DFT results

compound & space group & case & method & remark & minimum first-shell distance around Au [angstrom] \\
\hline
Mo6IrAu & Pm-3 & +3% biaxial strain in the (110) plane & GGA-PBE & doubtful: the k-mesh, or the interpolation on it, may be too coarse & 2.816 \\